According to r2SCAN, a (100)-oriented surface of MnNi₃ (space group No. 139) (d_slab = 7.0 Å) (remark: not the ground state) has a net magnetization of 1.5 μB per atom.
At the HSE06 level, a thin film exposing the (11-20) face of RbRuF₆ (thickness ≈ 8 Å) shows a net magnetization of 0.4 μB per atom.
At the HISS level, a (110)-oriented surface of SrReF₆ (space group No. 225) (d_slab = 9.2 Å) shows a net magnetization of 0.4 μB per atom.
At the r2SCAN level, FePtNi3 (space group Cm) shows a net magnetization of 1.1 μB per atom.